{"formula": "a-HfO2 with a surface OH coverage of 6.7 per nm²", "case": "reaction CoCp(CO)2 → Co(CO)2* + C5H5* (CoCp(CO)2 = dicarbonyl(cyclopentadienyl)cobalt), cell footprint 1.19 nm²", "xc": "rev-vdW-DF2//r2SCAN+rVV10", "remark": "not checked against measurements; one patch of a glass that a learned potential made", "adsorbed-product state energy with respect to the isolated reactants [eV]": 0.76}
{"formula": "bare Ru(0001) surface", "case": "reaction C6H5S* + H2O → PhSH + OH* at a full inhibitor layer of benzenethiol (bound by PhSH → C6H5S* + ½ H2; 1.9 per nm²), 1.57 nm² surface unit cell, gas-phase pressure of 10 Pa", "xc": "transition-state theory on r2SCAN+rVV10", "remark": "this method missed its lab check on layers' densities and losses", "log10 of the rate coefficient for desorption of the gaseous product in s⁻¹ at 250 °C": -11.3, "log10 of the reactive sticking probability at 250 °C": -34.2}
{"formula": "bare Cu(111) surface", "case": "reaction [C4H9S]* + Cu(hfac)2 → hfac* + [C4H9S]Cu(hfac)* (Cu(hfac)2 = bis(hexafluoroacetylacetonato)copper) at a full inhibitor layer of butanethiol (bound by BuSH → C4H9S* + ½ H2; 6.1 per nm²), cell footprint 1.48 nm²", "xc": "optB88-vdW//r2SCAN+rVV10", "remark": "not checked against measurements; a product has no bond to the surface, and might desorb; a surface atom is drawn up, over an unknown barrier", "adsorbed-product state energy with respect to the isolated reactants [eV]": -0.45, "reaction energy between isolated reactants and isolated products [eV]": 2.69}
{"formula": "clean TiN(100)", "case": "reaction [C2H6N]* + Mo(cht)(CO)3 → [C2H6N]Mo(cht)(CO)2* + CO (Mo(cht)(CO)3 = tricarbonyl(cycloheptatriene)molybdenum) at a full inhibitor layer of bis(dimethylamino)dimethylsilane (bound by SiMe2(NMe2)2 → SiC4H12N* + C2H6N*; 1.1 per nm²), less one molecule per cell,, cell footprint 1.78 nm²", "xc": "optB88-vdW//r2SCAN+rVV10", "remark": "not checked against measurements; other bonds change too", "adsorbed-product state energy with respect to the isolated reactants [eV]": -0.38, "reaction energy between isolated reactants and isolated products [eV]": 0.58}
{"formula": "bare W(110) surface", "case": "reaction [C5H15N2Si]* + Hf(NMe2)4 → NMe2* + [C5H15N2Si]Hf(NMe2)3* (Hf(NMe2)4 = tetrakis(dimethylamido)hafnium) at a full inhibitor layer of tris(dimethylamino)(methyl)silane (bound by SiMe(NMe2)3 → SiC5H15N2* + C2H6N*; 1.3 per nm²), cell footprint 1.48 nm²", "xc": "rev-vdW-DF2//r2SCAN+rVV10", "remark": "not checked against measurements; from a constrained structure, not a true saddle", "ETS relative to the separated reactants [eV]": 3.07, "activation barrier relative to the adsorbed state [eV]": 3.87}
{"formula": "a-Al2O3 with a surface OH coverage of 7.2 per nm²", "case": "reaction O-H* + ZnEt2 → O-ZnEt* + C2H6 (ZnEt2 = diethylzinc) at a full inhibitor layer of (dimethylamino)trimethylsilane (bound by SiMe3(NMe2) + H* → SiC3H9* + C2H7N; 2.7 per nm²), 1.11 nm² surface unit cell, gas-phase pressure of 10 Pa", "xc": "transition-state theory on optB88-vdW//r2SCAN+rVV10", "remark": "not checked against measurements; one patch of a glass that a learned potential made; the slab has a lower form; with estimated vibrations", "activation energy for reaction out of the adsorbed state from the Arrhenius equation at 250 °C [eV]": 0.72, "log k (base 10, k in s⁻¹) for the surface reaction from the adsorbed state at 250 °C": 5.2, "log kb (base 10, backward reaction, s⁻¹) at 250 °C": -2.7, "log10 of the rate coefficient for desorption of the gaseous product in s⁻¹ at 250 °C": 12.4, "log10 of the reactive sticking probability at 250 °C": -4.4}
{"formula": "bare Mo(110) surface", "case": "reaction [C4H11O3Si]H* + MoO2Cl2 → [C4H11O3Si]MoO2Cl* + HCl at a full inhibitor layer of butyltrihydroxysilane (bound by Si(nBu)(OH)3 → SiC4H11O3* + ½ H2; 5.2 per nm²), cell footprint 1.54 nm²", "xc": "r2SCAN+rVV10", "remark": "not checked against measurements; from a constrained structure, not a true saddle; the reference layer relaxed to a lower form; the top may be a constrained point on the way into the layer", "ETS relative to the separated reactants [eV]": 0.52}
{"formula": "model ruthenium native oxide, disordered RuO2 on Ru(0001), OH density 3.8 per nm²", "case": "reaction [C5H5N]* + Ru(tmm)(CO)3 → [C5H5N]Ru(tmm)(CO)2* + CO (Ru(tmm)(CO)3 = tricarbonyl(trimethylenemethane)ruthenium) at a full inhibitor layer of pyridine (bound by pyridine → pyridine*; 1.9 per nm²), less one molecule per cell,, 1.57 nm² surface unit cell, gas-phase pressure of 10 Pa", "xc": "transition-state theory on optB88-vdW//r2SCAN+rVV10", "remark": "not checked against measurements; a product has no bond to the surface, and might desorb; from a constrained structure, not a true saddle; its electronic state is in doubt; one patch of a glass that a learned potential made; other bonds change too; with estimated vibrations", "log10(r_net / s⁻¹) per site at 150 °C, competing reactions neglected": -19.7, "log10(r_net / s⁻¹) per site at 250 °C, competing reactions neglected": -15.9, "log10(r_net / s⁻¹) per site at 350 °C, competing reactions neglected": -13.5}
{"formula": "a-SiO2 with a surface OH coverage of 4.1 per nm²", "case": "tris(methylcyclopentadienyl)yttrium adsorbed on a full inhibitor layer of (dimethylamino)trimethylsilane (bound by SiMe3(NMe2) + H* → SiC3H9* + C2H7N; 2.8 per nm²), less one molecule per cell,, 1.45 nm² surface unit cell, gas-phase pressure of 10 Pa", "xc": "transition-state theory on r2SCAN+rVV10", "remark": "not checked against measurements; one patch of a glass that a learned potential made; the slab has a lower form; with estimated vibrations", "log10(θ) at adsorption-desorption equilibrium for the intact molecule, 250 °C, reactions ignored": -6.2}
{"formula": "bare Rh(111) surface", "case": "reaction C4H9S* → C4H8 + SH* at a full inhibitor layer of butanethiol (bound by BuSH → C4H9S* + ½ H2; 7.0 per nm²), cell footprint 0.99 nm²", "xc": "r2SCAN+rVV10", "remark": "this method missed its lab check on layers' densities and losses; r2SCAN+rVV10's magnetism here may be an artefact", "energy of reaction to the adsorbed products [eV]": 0.78, "ΔE_rxn (separated products) [eV]": 1.24, "by-product desorption energy [eV]": 0.47}
{"formula": "bare Ir(111)", "case": "reaction Ru(EtCp)2 → C14H17Ru* + H* (by C-H scission; Ru(EtCp)2 = bis(ethylcyclopentadienyl)ruthenium) at a full inhibitor layer of (dimethylamino)trimethylsilane (bound by SiMe3(NMe2) → SiC5H14N* + ½ H2; 1.9 per nm²), 1.59 nm² cell, gas at 10 Pa", "xc": "transition-state theory on optB88-vdW//r2SCAN+rVV10", "remark": "not checked against measurements; with estimated vibrations", "activation energy for reaction out of the adsorbed state from the Arrhenius equation at 250 °C [eV]": 1.46, "log k (base 10, k in s⁻¹) for the surface reaction from the adsorbed state at 250 °C": -2.0, "log kb (base 10, backward reaction, s⁻¹) at 250 °C": 6.4, "log10 of the reactive sticking probability at 250 °C": -11.4}
{"formula": "bare Co(0001)", "case": "reaction [C4H10O3P]* + HfCl4 → Cl* + [C4H10O3P]HfCl3* at a full inhibitor layer of butylphosphonic acid (bound by BuPO3H2 → PC4H10O3* + ½ H2; 5.4 per nm²), less one molecule per cell,, 1.47 nm² cell", "xc": "r2SCAN+rVV10", "remark": "not checked against measurements; the top may be a constrained point on the way into the layer", "ETS relative to the separated reactants [eV]": 0.04}